With PBE, we obtain for the MnCo(11-20) surface (P-6m2) (d_slab = 8.5 Å) (remark: doubtful) a workfunction of 4.38 eV. With r²SCAN+D3(BJ), we obtain for an isolated sheet of hexagonal ZnIn2S4 (P6_3mc) (1L) (remark: doubtful) a workfunction of 6.65 eV. With PBEsol, we obtain for the (101) surface of beta-BaZn2As2 (I4/mmm) (3.9 Å film) an E_vac − E_CBM of 3.41 eV. With r2SCAN, we obtain for the YAlO3(11-20) surface (R-3c) (d_slab = 7.9 Å) an E_vac − E_CBM of 2.09 eV. With HSE06@PBE, we obtain for the Na2ZnGeO4(110) surface (C222_1) (d_slab = 10.9 Å) an IP of 6.84 eV. Experimentally, Mo (Im-3m) has a mean surface energy of 1.96 J/m² (solid at melting point). With revPBE, we obtain for the (110) surface of Mo (Im-3m) (17.6 Å film) (remark: doubtful: it includes the strain energy of another functional's geometry) a surface energy σ of 2.76 J/m^2. With r2SCAN, we obtain for ordered CsPbBr2.5Cl0.5 (I4/mmm) a mean atomic volume of 40.9 Å^3/atom. Calculations on ordered BaGe0.5Si0.5 (Amm2) with PBEsol yield an a-axis lattice constant of 4.168 Å, a unit-cell edge length b of 4.984 Å and a lattice parameter c of 11.98 Å. Calculations on a sheet of PbSnO2 (Pmma) (1 layer) with revTPSS (remark: doubtful: it includes the strain energy of another functional's geometry) yield a formation enthalpy of -1.25 eV per atom. Calculations on neutral O_i in fluorite CaF2 (48-atom supercell, F-rich conditions) with SevenNet-0 (machine-learned potential) (remark: doubtful) yield a formation enthalpy of 2.94 eV. Calculations on ordered Mg0.25Cd0.25Zn0.5O (R3m) with MACE-MPA-0 (machine-learned potential) yield a G_VRH of 34.70 GPa, a Hill-averaged Young's modulus of 93.92 GPa, an elastic stiffness coefficient c11 of 161.8 GPa, an elastic stiffness coefficient c12 of 76.19 GPa, an elastic stiffness coefficient c13 of 71.49 GPa and an elastic stiffness coefficient c33 of 201.5 GPa. Calculations on neutral As_i in InGaAl5As7 (P1) (pure-element reservoirs, 28-atom supercell) with PBEsol (remark: doubtful: it includes the strain energy of another functional's geometry) yield a formation enthalpy of 2.83 eV. Calculations on the ordered MnGa0.5Al0.5(110) surface (Pmmm) (d_slab = 13.0 Å) with PW91 (remark: doubtful) yield a D(EF) of 0.636 states/eV per atom and a spin polarization around the Fermi energy of -46.56 %. Calculations on HfPtSSe3 (Pm) with PBE+D3(BJ) yield an average interlayer spacing of 5.762 Å. Calculations on an isolated sheet of ordered Al0.5Ga0.5Se0.5S0.5 with HSE06 yield a calculated band-gap energy of 2.95 eV. Calculations on an isolated sheet of ordered In0.5Ga0.5S (P6_3mc) (1L) with rVV10 (remark: doubtful) yield an IP of 6.62 eV. With PBEsol, we obtain for As_S (next to 2 Zr) in CaZrS3 (Pnma) (site fraction 1/24) an a-axis lattice constant of 8.071 Å, a unit-cell edge length b of 3.717 Å, a lattice parameter c of 13.94 Å, an average distance from the dopant site to its 2 nearest neighbors of 2.670 Å and a relative change in mean atomic volume of -0.070 %. Calculations on an isolated sheet of BiSbTe3 (C2/m) (2 layers thick) with PBE+D3(BJ) yield an E_vac − E_CBM of 4.32 eV. With PBE, we obtain for SnGe (P63/mmc) a mean Fermi speed of 9.268 10⁵ m/s. With PBE, we obtain for the AgBiS(010) surface (Pnma) (d_slab = 8.8 Å) a workfunction of 4.46 eV. With PW91, we obtain for neutral V_Ga in zinc-blende GaSb (F-43m) (32-atom supercell, Sb-rich conditions) (remark: doubtful: it includes the strain energy of another functional's geometry) a formation enthalpy of 1.29 eV. With LDA, we obtain for the (110) surface of VWSi4 (C2/m) (5.9 Å film) a near-Fermi-level density of states (DOS, window half-width ≈ 0.2 eV) of 0.651 states/eV per atom. Calculations on a (0001)-oriented film of Si3N4 (thickness ≈ 7 Å, As substituted for the outermost N) with HSE06@PBE yield a calculated band-gap energy of 1.98 eV. With PBEsol, we obtain for Au_Zn in NaZnSb (P4/nmm) (site fraction 1/8) a near-Fermi-level density of states (DOS, window half-width ≈ 0.4 eV) of 0.163 states/eV per atom. With HSE06@PBE, we obtain for the tetragonal γ-LiAlO2(001) surface (d_slab = 6.3 Å) an E_vac − E_CBM of 2.17 eV. With LAK, we obtain for an isolated sheet of BN (Fmm2) (1L) an IP of 6.05 eV. With PET-OMat-S (machine-learned potential), we obtain for AuCuSnBi (P3m1) a mean atomic volume of 22.9 Å^3/atom. Calculations on neutral Ga_Al in ordered Ga0.75Al0.25As (P3m1) (pure-element reservoirs, 32-atom supercell) with PET-OMAD-S+D3(BJ) (machine-learned potential) yield a formation enthalpy of 0.19 eV. Calculations on the Mg2LaTaO6(11-20) surface (R-3) (d_slab = 8.4 Å) with RPBE yield an IP of 5.21 eV. With PBEsol, we obtain for CuAl5O8 (Pmna) an effective mass of electrons of 0.36 mₑ. With rigid-ion Morse (force field), we obtain for MgGe2O5 (P-1) a G_VRH of 62.65 GPa, a Hill-averaged Young's modulus of 153.6 GPa, a highest Γ-point phonon frequency of the simulation cell of 925.2 cm^-1, an isotropic Poisson ratio (VRH) of 0.226, a longitudinal sound velocity vl (polycrystalline) of 5.992 km/s and a transverse acoustic velocity vT in polycrystalline form of 3.565 km/s. Calculations on As substituting for Te (site 1 of 6) in W2SeTe3 (Pm) (1 in 12) with PBE+D3(BJ) yield a near-Fermi-level density of states (DOS, window half-width ≈ 0.4 eV) of 0.316 states/eV per atom.